3C-SiC in F-43m, Be on Si's site, 3C polytype, charge -1, spin 1/2, about C3v symmetry, nucleus: Si with 4 C at 1.86 to 1.90 Å, 1.86 Å from the atom with the most spin, mean of 3 alike by r2SCAN on HSE06 geometries → net spin within the atom's Voronoi cell 0.003 electrons
2H-stacked MoS₂ (P63/mmc) in which niobium substitutes for 3.12% of the molybdenum atoms (impurity density 5.8×10²⁰ cm⁻³), bulk layered structure, periodically repeated neutral impurities, r2SCAN+rVV10 lattice of the pure host, spin-orbit coupling not included by LAK on r2SCAN+rVV10 geometries (remark: not checked against measurements) → E_VBM − EF of the pure host at equal hole concentration with a homogeneous compensating background charge 0.323 eV
GaP:Ge (F-43m, N_Ge = 3.9×10²⁰ cm⁻³, 1.56% of P sites), neutral dopants arranged periodically, fixed undoped r2SCAN cell, without spin-orbit interaction by LAK on r2SCAN geometries (remark: not checked against measurements; its carriers are neither clearly free nor bound; the valence band edge is ill-defined) → calculated ⟨E⟩ − Ev of the impurity band in the bandgap 0.06 eV, calculated lower edge of the in-gap impurity band relative to the VBM 0.01 eV, calculated maximum energy of the in-gap impurity band (IB), referenced to Ev 0.17 eV, occupied fraction of the impurity-derived gap states 71 %, in-gap IB weight on Ge 13 %, weight of the in-gap impurity band on the neighbors of Ge 13 %
the reaction Si3H8* → SiH3SiH2SiH2* + H* on Si-terminated tetragonal MoSi2(112) precovered with 8.1 Cl per nm², 1.24 nm² cell by rev-vdW-DF2 (remark: the layer has a lower arrangement that the search missed; the surface itself rearranges; the layer rearranges into a higher form than its reference, and a lower one may exist; may include a further rebuilding of the surface) → transition-state Si–H bond length for the bond being broken 1.86 Å, magnitude of the imaginary frequency at the transition state in the rigid-slab approximation 722 cm-1, q_Bader(ads) at the TS -0.05 e, zero-point vibrational energy correction to the forward reaction barrier -0.08 eV
CuAu-I ordered InGaAs2 in P-4m2, S on As's site next to interstitial H, In and Ga in alternate (001) planes (the real alloy is mostly random), charge 0, atom: S with 1 Ga at 2.36 Å and 2 In at 2.57 Å, part of the defect by HSE06 ΔSCF on r2SCAN geometries (remark: such values missed their lab check, which had only other elements; one k-point can split like atoms by about 0.3 eV) → S 2p binding energy minus that of sulfur substituting for arsenic in charge state +1 -0.72 eV
TaAl3 in I4/mmm, D022 structure, under a constant hydrostatic pressure of 8 GPa, in shear on (001) along [010], other stresses relaxed, stress and strain counted from the hydrostatic state by RPBE (remark: past the first instability in r2SCAN) → true shear stress τ at γ = 24.5% 19.5 GPa, true shear stress τ at γ = 28% 20.0 GPa, true shear stress τ at γ = 31.5% 19.3 GPa
the aqueous cleavage of the Si-N bond of Si(OH)3-NHSiH3 (a cluster model of silicon nitride) by HF with H3PO4, 3 further explicit waters, etchant at 1 mol/L, its parts already together, associative path by LC-ωPBE-D3(BJ)/SMD//B3LYP-D4 (remark: this method missed its lab check) → G_rel of the intermediate (adduct, 25 °C, separated reactants as reference) -20.8 kJ mol⁻¹
surface reaction SiH₃Cl* → SiH₃* + Cl* over CoSi(100) (Co/Si termination) at an iPr-dad coverage of 0.6 per nm², 1.56 nm² cell, iPr-dad: 1,4-diisopropyl-1,4-diazabutadiene by optB88-vdW//rev-vdW-DF2 (remark: the same calculation in rev-vdW-DF2 missed its lab check on clean surfaces' barriers; it may split as it lands) → activation energy (Ea) relative to the adsorbed reactant state 0.44 eV
bare (0001) β-Si₃N₄, N atom (bonded to 2 C and Si, and to Si of the surface; N-C 1.49 to 1.51 Å, N-Si 2.13 Å, N-surface Si 1.81 Å) of intact adsorbed SiH2(NEt2)2, adsorbed at an areal density of 0.67/nm² by HSE06 ΔSCF on r2SCAN+rVV10 geometries (remark: not checked against measurements; the surface is metastable, as it has a lower form; partly dissociated, with a bond stretched by over 18%; at best metastable, as a reacted form is lower) → N 1s CLS vs. N bonded to 2 C and Si in gaseous SiH2[N(C2H5)2]2 1.17 eV
bare Au(111), ordered monolayer of the amine C8H19N (R-NH2 → RNH2*, R = octyl) by BEEF-vdW on rev-vdW-DF2 geometries (remark: this kind of calculation missed its lab check; without the herringbone reconstruction; at one density or more, not every molecule is bonded to the surface) → coverage Γ of lowest E per molecule (tested at 3.92, 4.58 and 5.49) 4.58 molecules/nm²
gaseous Rh(C2H4), name: (ethylene)rhodium by binary-encounter-Bethe (BEB) theory on Hartree-Fock orbitals with an ωB97M-V threshold (remark: not checked against measurements) → electron-impact TICS at 8 eV 0.0657 Å², electron-impact TICS at 10 eV 0.675 Å²
a Si vacancy near the interface of nitrided SiO2 on the polar faces of 4H-SiC, 1.3 Å into the 4H-SiC from interface 2, the C face, (000-1), of 4H-SiC against nitrided SiO2, at a site bonded to 2 C + 2 N, Fermi level at the VBM of 4H-SiC, against Si by HSE06 hybrid DFT (remark: one site in one model; not checked against measurements) → E_form(q = -3) 13.44 eV, E_form(q = -4) 17.65 eV
bare rutile GeO2(110), ordered monolayer of the alcohol C12H26O (R-OH → RO* + H*, R = dodecyl, H* on a surface anion), 2.8 molecules per nm², 1 per cell by BEEF-vdW on rev-vdW-DF2 geometries (remark: this kind of calculation missed its lab check; sensitive to the slab's thickness; such changes were mostly too negative) → change in work function after coating, taken as the vacuum-level step with band bending neglected -1.54 eV
reactant complex (RC) of the protolysis NbCl₅(g) + CH₃CH₂OH(g) → Nb(CH₃CH₂O)Cl₄(g) + HCl(g), in the singlet electronic state by ωB97X-D3(BJ) → H–Cl separation for the bond created by the reaction 2.52 Å, hydrogen-chlorine bond order from Mayer analysis for the bond that the reaction forms 0.00
wurtzite GaN in P6₃mc, Be_Ga–Fᵢ pair, charge -1, spin 1/2, about Cs symmetry, nucleus: Ga with 4 N at 1.87 to 1.96 Å, 1.87 Å from the atom with the most spin by PBEsol on HSE06 geometries (remark: the isotropic part lacks core polarization) → isotropic hyperfine parameter a(⁶⁹Ga) -85.8 MHz, ⁶⁹Ga anisotropic hyperfine parameter b (A∥ = a + 2b) 1.66 MHz
w-AlN, B_Al–O_N pair, charge 0, spin 1/2, about Cs symmetry, nucleus: O with 3 Al at 1.82 to 1.83 Å, part of the defect, 2.96 Å from the atom with the most spin by r2SCAN on HSE06 geometries (remark: in a test radical the isotropic part was over 25% off the all-electron value) → ¹⁷O Fermi contact term -0.49 MHz, ¹⁷O dipolar hyperfine coupling T (A∥ = a_iso + 2T) -0.29 MHz
amorphous Al2SiO5, reaction Si-O + HCl → Si-Cl + H-O of one molecule with one Si-O bond, at one 1.59 Å bond picked as typical, with the attacked Si bonded to 4 O, and the leaving O to 1 Si and 1 Al at an angle of 143° to the bond, in the product by r2SCAN+rVV10 (remark: a learned potential made the glass; the molecule splits at another bond first) → interatomic distance from the attacked Si center to the leaving-group O 2.80 Å, distance of the molecule's chlorine atom from the attacked silicon atom 2.00 Å, distance d(Cl–H) between the molecule's Cl and the H being transferred 3.62 Å, distance between the leaving-group oxygen and the transferring hydrogen 0.97 Å
amorphous oxide with a metal composition of In:Ga:Zn = 3:1:1, O atom (bonded to 4 In; 3.19 Å from the defect) at interstitial H (charge -1; as H on metal; nearest metals In at 1.9 Å, In at 1.9 Å, Ga at 3.2 Å, Ga at 3.3 Å and Ga at 3.3 Å) by LAK on r2SCAN geometries (remark: such values missed their lab check; a learned potential made the glass; usually not the lowest form at this charge) → ¹⁷O quadrupole coupling constant (C_Q) 3.22 MHz
sapphire (Al₂O₃), In_Al defect, most stable geometry for each charge state by HSEsol (remark: not checked against measurements) → relaxation volume in charge state 0 9.8 Å³, formation energy sensitivity to equibiaxial tensile strain in the (001) plane for the defect with charge 0, ∂E_form/∂ε -286 meV/%, slope of defect formation energy vs. axial tensile strain, uniaxial stress in the [100] direction, q = 0 -101 meV/%
zircon-type HfSiO₄, P_Si–Y_Hf pair, charge -2, C1 symmetry, atom: the defect's P, with 3 O and 1 Si as neighbours by r2SCAN meta-GGA → largest wavenumber from the one-atom partial Hessian (rest of the lattice frozen) 741 cm-1, Einstein wavenumber along the intermediate principal axis (all other atoms fixed) 607 cm-1, Einstein wavenumber along the softest principal axis (all other atoms fixed) 575 cm-1
a-SiC:H (42 at.% H, Si₄₀C₄₄H₆₀), reaction Si-C + H2S → Si-SH + H-C of one molecule with one Si-C bond, attack at Si in 4-fold C coordination, breaking a typical 1.88 Å bond to C, which has 2 H and 2 Si nearest neighbors and bond angles of 107°, 108° and 111° with that bond by transition-state theory on r2SCAN+rVV10 (remark: not checked against measurements; the glass is a bond-switching model; may be several orders of magnitude too high; no tunnelling or back reaction) → intrinsic rate constant at 25 °C with the molecule in place at the bond (log10 of the value in s⁻¹) -38.7, log10 of the reaction rate per bond in s⁻¹ at 25 °C, in equilibrium with the gas at 1 bar -43.1
amorphous oxide with a metal composition of In:Ga:Zn = 4:2:3, In atom (with a share of the trapped electrons; neighbours O at 2.08, 2.10, 2.11 and 2.20 Å; nearest metal In at 2.86 Å; 2.07 Å from the defect) at an O vacancy (charge 0; the missing O was bonded to 2 In and 1 Zn; nearest metals In at 1.8 Å, Zn at 2.0 Å, In at 2.1 Å, In at 3.5 Å and Ga at 3.5 Å) by r2SCAN meta-GGA (remark: such values missed their lab check, which had only other elements; a learned potential made the glass) → C_Q(¹¹⁵In) 132 MHz, ηQ 0.40
Ta in Im-3m, randomly placed I atoms on Ta sites, 6.0 per 100 lattice sites by GGA-PBEsol → mass per unit volume 16.6 g/cc, (V − V_perfect)/V_perfect at equal number of lattice sites (uncertainty ≥ 0.5 pp) 1.6 %
gas-phase formation of Ta(NH₂)₃Br₂ and HBr from Ta(NH₂)₂Br₃ and NH₃ by protonolysis by transition-state theory with Eckart tunneling on PW6B95-D3(BJ)//ωB97X-D3(BJ) (remark: the same calculation in ωB97M-V missed its lab check on rates) → common logarithm of the high-pressure limiting rate coefficient in cm³ molecule⁻¹ s⁻¹ at 100 °C -19.0, common logarithm of the high-pressure limiting rate coefficient in cm³ molecule⁻¹ s⁻¹ at 200 °C -17.9, common logarithm of the high-pressure limiting rate coefficient in cm³ molecule⁻¹ s⁻¹ at 300 °C -17.1, common logarithm of the high-pressure limiting rate coefficient in cm³ molecule⁻¹ s⁻¹ at 400 °C -16.5
Ga3AlP4 in P-43m, Ru on Ga's site, an ordered alloy by HSE06 hybrid DFT → nearest-neighbour Ru–P distance, charge state +1 2.27 Å, Ru dopant offset from the lattice site at q = +1 0.01 Å, nearest-neighbour Ru–P distance, charge state 0 2.28 Å, Ru dopant offset from the lattice site at q = 0 0.11 Å, nearest-neighbour Ru–P distance, charge state -1 2.31 Å, Ru dopant offset from the lattice site at q = -1 0.01 Å
an extra Rh atom in amorphous ZrO2, charge 0, mean over cells' lowest sites by PBEsol on r2SCAN geometries (remark: not checked against measurements; a learned potential made the glass) → incorporation energy with respect to bulk Rh 2.54 eV, formation energy with μ_Rh set to the energy of an isolated Rh atom -4.13 eV
zinc-blende InP in F-43m, O_P–P_In pair, charge +3, C3v symmetry, local vibrational mode: the 3rd highest of 5 found about its light atoms by r2SCAN meta-GGA (remark: may lie within the host's longitudinal optical band) → mode kinetic energy fraction on the largest contributor of the 3 P neighbors 2.28 Å from the defect's P 0.21, 2nd largest fractional contribution to the kinetic energy of the mode among the 3 phosphorus atoms 2.28 Å from the defect's phosphorus atom 0.21, weight in the mode's kinetic energy distribution (KED) of a single P at 2.28 Å from the defect P, 3rd highest of 3 such atoms 0.21, KE(defect P)/KE(mode) 0.16, KE(defect O)/KE(mode) 0.09
P-3m1 HfS₂ doped with 1.7×10^21 cm^-3 Re on Hf sites (11.1% substitution), bulk layered structure, periodically repeated neutral impurities, r2SCAN+rVV10 lattice of the pure host, spin-orbit coupling not included by HSE06 on r2SCAN+rVV10 geometries (remark: not checked against measurements; one dopant per cell can't show mixed charge states) → number of free carriers per dopant atom in the host bands 0.00
amorphous oxide of Ga and Zn in the atomic ratio 1:2, O atom (of a hydroxyl; neighbours Zn at 2.04 Å (which has 4 O), Zn at 2.05 Å (4 O), Zn at 2.12 Å (4 O); H at 0.979 Å; 0.98 Å from the defect) at interstitial H (charge +1; as a hydroxyl; nearest metals Zn at 2.3 Å, Zn at 2.4 Å, Ga at 2.5 Å, Zn at 2.5 Å and Zn at 2.5 Å) by LAK with a full core hole on r2SCAN geometries (remark: such values missed their lab check; a learned potential made the glass) → O K-edge absorption onset shift relative to the same atom without the defect 2.36 eV, O K-edge XAS centroid shift vs. the same atom in the defect-free structure 0.78 eV
step from cyclo[CCHCH₂CHCHCHCHCH]* and O* (initial state) to cyclo[CCCH₂CHCHCHCHCH]* and OH* (final state) on the Rh(100) facet by r2SCAN+rVV10//rev-vdW-DF2 (remark: not checked against measurements) → ΔEr (each adsorbed species calculated separately) -0.16 eV
amorphous oxide of In and Zn in the atomic ratio 2:1, O atom (neighbours In at 2.07 Å (which has 4 O), In at 2.15 Å (6 O), In at 2.24 Å (6 O), In at 2.30 Å (6 O)), no defects, quench #3, broadening = 1 eV, energy calibrated to expt. ZnO peak by r2SCAN with a full core hole (remark: not checked against measurements; a learned potential made the glass) → maximum cross-section σ_max of the 1st of 3 O K-edge absorption peaks 1.31 Mb, oxygen K-edge photoabsorption cross section at peak 2 of 3 0.67 Mb, peak absorption cross section σ_peak at the oxygen K edge (3rd peak out of 3) 0.55 Mb
amorphous HfO₂ after 0.8 per nm² O-to-2 Br replacements on the bare surface, recoil ejection of Br from the surface, individual trajectory of bromine recoiling perpendicularly outward from 0.40 Å below the slab's highest atom, initial kinetic energy 6.696 eV, 2 Br–Hf bonds to the surface, 0 K, 1.19 nm² cell by r2SCAN molecular dynamics (remark: the fragment may still share charge with the slab where its flight was stopped; a learned potential made the glass) → potential energy change ΔV at 116.64 fs along the trajectory 4.37 eV, potential energy change ΔV at 140.64 fs along the trajectory 4.64 eV